{"compound": "W₂SSe₃", "system": "sheet", "method": "GGA-PBE", "remark": "doubtful", "electron affinity χ [eV]": 3.48}
{"compound": "InGaSe₂", "system": "sheet, uniaxial strain of +2% parallel to the shortest primitive vector", "method": "revPBE", "remark": "doubtful", "electron affinity χ [eV]": 4.63}
{"compound": "Hf₂TiS₃Se₃", "system": "sheet", "method": "HSE", "electron affinity χ [eV]": 4.97}
{"compound": "Sb₂STe₂", "system": "sheet", "method": "PBE+D3", "remark": "doubtful", "electron affinity χ [eV]": 4.97}
{"compound": "antimony oxybromide (SbOBr)", "system": "sheet, in the unit cell of VOBr", "method": "HSE", "electron affinity χ [eV]": 5.02}
{"compound": "germanium monoselenide (GeSe)", "system": "sheet, biaxially strained in plane by +2%", "method": "GGA-PBE", "electron affinity χ [eV]": 3.54}
{"compound": "Bi₂Te₂Se", "system": "sheet, biaxially strained in plane by +1.6%", "method": "LDA", "electron affinity χ [eV]": 5.00}
{"compound": "InGaS2", "system": "sheet, -3% biaxial strain in its plane", "method": "r²SCAN", "remark": "doubtful", "electron affinity χ [eV]": 4.19}